Simulation summary

r2SCAN+rVV10 gives PuAuBaTe3 [Cmcm] an average Bader volume of Ba of 28.1 Å³, an average Bader volume of Au of 26.1 Å³, an average Bader volume of Pu of 22.4 Å³ and an average Bader volume of Te of 39.1 Å³.

r2SCAN+rVV10 gives SnHgRb2Te4 [I-42m] an average Bader volume of Rb of 27.3 Å³, an average Bader volume of Hg of 27.9 Å³, an average Bader volume of Sn of 24.4 Å³ and an average Bader volume of Te of 44.9 Å³.

r2SCAN predicts that In2CrTi3C2 [P3m1] has an average Bader volume of Ti of 10.2 Å³, an average Bader volume of Cr of 10.7 Å³, an average Bader volume of In of 25.0 Å³ and an average Bader volume of C of 13.0 Å³.

r2SCAN gives In2Pt4La3Ge2 [P-3m1] an average Bader volume of La of 21.0 Å³, an average Bader volume of Pt of 27.4 Å³, an average Bader volume of In of 21.2 Å³ and an average Bader volume of Ge of 20.2 Å³.

r2SCAN predicts that Y2Ru5SiB2 [P4/mbm] has an average Bader volume of Y of 12.5 Å³, an average Bader volume of Ru of 16.4 Å³, an average Bader volume of Si of 13.1 Å³ and an average Bader volume of B of 8.2 Å³.

r2SCAN gives VBiSr2O6 [Cmc2_1] an average Bader volume of Sr of 17.2 Å³, an average Bader volume of Bi of 21.8 Å³, an average Bader volume of V of 7.7 Å³ and an average Bader volume of O of 16.9 Å³.

r2SCAN predicts that L12 AlNi3 has an average Bader volume of Ni of 13.0 Å³ and an average Bader volume of Al of 5.0 Å³.

r2SCAN+U predicts that InNiNa2O4 [P2/m] has an average Bader volume of Na of 7.7 Å³, an average Bader volume of Ni of 8.3 Å³, an average Bader volume of In of 11.5 Å³ and an average Bader volume of O of 13.5 Å³.

r2SCAN gives Al5Ag6Mg [Cmmm] an average Bader volume of Mg of 5.8 Å³, an average Bader volume of Ag of 21.1 Å³ and an average Bader volume of Al of 13.3 Å³.

r2SCAN predicts that AgRhSc4 [F-43m] has an average Bader volume of Sc of 14.4 Å³, an average Bader volume of Rh of 32.9 Å³ and an average Bader volume of Ag of 29.9 Å³.

r2SCAN predicts that IrFeCr [P-6m2] has an average Bader volume of Cr of 9.9 Å³, an average Bader volume of Fe of 10.7 Å³ and an average Bader volume of Ir of 18.4 Å³.

r2SCAN gives CoCrV2 [P4/mmm] an average Bader volume of V of 10.5 Å³, an average Bader volume of Cr of 13.1 Å³ and an average Bader volume of Co of 14.4 Å³.

r2SCAN predicts that Sn3AuCa4 [P4/mmm] has an average Bader volume of Ca of 14.8 Å³, an average Bader volume of Au of 33.4 Å³ and an average Bader volume of Sn of 40.6 Å³.

r2SCAN gives CaGe2As2 [P4_2mc] an average Bader volume of Ca of 16.0 Å³, an average Bader volume of Ge of 20.4 Å³ and an average Bader volume of As of 31.8 Å³.

r2SCAN predicts that Au3MgGe [P-1] has an average Bader volume of Mg of 5.8 Å³, an average Bader volume of Au of 22.3 Å³ and an average Bader volume of Ge of 16.3 Å³.

r2SCAN predicts that Sc3MgY3S8 [R-3m] has an average Bader volume of Y of 14.7 Å³, an average Bader volume of Mg of 5.5 Å³, an average Bader volume of Sc of 10.8 Å³ and an average Bader volume of S of 27.9 Å³.

r2SCAN predicts that Cu2AlSeS2 [Cc] has an average Bader volume of Cu of 13.7 Å³, an average Bader volume of Al of 5.6 Å³, an average Bader volume of Se of 28.6 Å³ and an average Bader volume of S of 26.4 Å³.

r2SCAN+rVV10 gives Zn2Au4Sr2Ba3 [P-3m1] an average Bader volume of Ba of 28.2 Å³, an average Bader volume of Sr of 34.7 Å³, an average Bader volume of Au of 40.4 Å³ and an average Bader volume of Zn of 21.2 Å³.

r2SCAN gives AlCo4Ge [Pmc2_1] an average Bader volume of Co of 12.6 Å³, an average Bader volume of Al of 5.3 Å³ and an average Bader volume of Ge of 13.2 Å³.

r2SCAN+rVV10 predicts that C13H13F3O2 [P-1] has an average Bader volume of C of 8.7 Å³, an average Bader volume of H of 6.1 Å³, an average Bader volume of O of 16.2 Å³ and an average Bader volume of F of 15.1 Å³.

r2SCAN+rVV10 predicts that 1T-PdSe2 [P-3m1] has an average Bader volume of Pd of 15.8 Å³ and an average Bader volume of Se of 21.9 Å³.

r2SCAN gives ZnTa [P4/mmm] an average Bader volume of Ta of 17.0 Å³ and an average Bader volume of Zn of 14.9 Å³.

r2SCAN predicts that Au2Pd3 [P2_1/m] has an average Bader volume of Pd of 15.2 Å³ and an average Bader volume of Au of 17.3 Å³.

r2SCAN gives MgNiSn [F-43m] an average Bader volume of Mg of 6.3 Å³, an average Bader volume of Ni of 21.0 Å³ and an average Bader volume of Sn of 28.5 Å³.

r2SCAN predicts that CrTaP [P-62m] has an average Bader volume of Ta of 13.6 Å³, an average Bader volume of Cr of 10.4 Å³ and an average Bader volume of P of 16.3 Å³.

r2SCAN gives CaRu2SiAs [I4mm] an average Bader volume of Ca of 13.1 Å³, an average Bader volume of Ru of 19.6 Å³, an average Bader volume of Si of 14.3 Å³ and an average Bader volume of As of 19.9 Å³.

r2SCAN+rVV10 gives Cd3In2Te6 [C2] an average Bader volume of Cd of 24.5 Å³, an average Bader volume of In of 24.6 Å³ and an average Bader volume of Te of 43.6 Å³.

r2SCAN gives CrVNb6 [I4/mmm] an average Bader volume of Nb of 17.7 Å³, an average Bader volume of V of 13.7 Å³ and an average Bader volume of Cr of 15.4 Å³.

r2SCAN predicts that AuY2Ge3 [Fmmm] has an average Bader volume of Y of 16.4 Å³, an average Bader volume of Au of 26.6 Å³ and an average Bader volume of Ge of 22.4 Å³.

r2SCAN+rVV10 gives Y8GeSb4Se3 [R-3m] an average Bader volume of Y of 16.5 Å³, an average Bader volume of Ge of 35.9 Å³, an average Bader volume of Sb of 40.3 Å³ and an average Bader volume of Se of 33.5 Å³.

r2SCAN predicts that PtRh4 [Immm] has an average Bader volume of Rh of 13.6 Å³ and an average Bader volume of Pt of 15.6 Å³.

r2SCAN predicts that AlCrRu2 [P4/mmm] has an average Bader volume of Ru of 19.0 Å³, an average Bader volume of Cr of 9.4 Å³ and an average Bader volume of Al of 5.0 Å³.